Compound & Case & Theory & Remark & Result \\
\hline
surface reaction MoOCl₄_ads → MoCl₄_ads + O_ads on Mo(110) with 23.2 × 10¹⁴ cm⁻² of preadsorbed B & 1.12 nm² cell & harmonic transition-state theory on rev-vdW-DF2 & this method missed its lab check on clean surfaces' barriers; an adsorbed state may be short-lived; an earlier saddle may be higher; may be too fast, as any rise to the separated fragments isn't counted & log10 of the forward rate constant in s⁻¹ (200 °C) 2.6; log10 of the forward rate constant in s⁻¹ (300 °C) 4.4; log10 of the forward rate constant in s⁻¹ (400 °C) 5.8 \\
the reaction CH2CCHCH* + O* → CHCHCCH* + OH* on Ru(10-15) & - & harmonic transition-state theory on r2SCAN+rVV10//rev-vdW-DF2 & the same calculation in rev-vdW-DF2 missed its lab check on barriers & log10 of the forward rate constant in s⁻¹ (200 °C, per site at unit coverages) -1.0; log10 of the forward rate constant in s⁻¹ (300 °C, per site at unit coverages) 1.4; log10 of the forward rate constant in s⁻¹ (400 °C, per site at unit coverages) 3.2; log10 of the backward rate constant in s⁻¹ (300 °C, per site at unit coverages) 1.4 \\